DFT results

| Formula | Symmetry | Method | Result |
|---|---|---|---|
| Ba₅Sb₂O₂ | #123 | r2SCAN+rVV10 | mean force-constant self-term for Ba 63 N/m; mean force-constant self-term for Sb 56 N/m; mean force-constant self-term for O 63 N/m |
| La2Mn2O3Se2 | I4/mmm | r2SCAN | mean force-constant self-term for La 176 N/m; mean force-constant self-term for Mn 96 N/m; mean force-constant self-term for O 132 N/m; mean force-constant self-term for Se 79 N/m |
| YNi₂SbO₆ | #146 | r2SCAN+U | mean force-constant self-term for Y 236 N/m; mean force-constant self-term for Ni 189 N/m; mean force-constant self-term for Sb 559 N/m; mean force-constant self-term for O 211 N/m |
| NaBaAlS₃ | #62 | r2SCAN | mean force-constant self-term for Na 28 N/m; mean force-constant self-term for Ba 71 N/m; mean force-constant self-term for Al 218 N/m; mean force-constant self-term for S 115 N/m |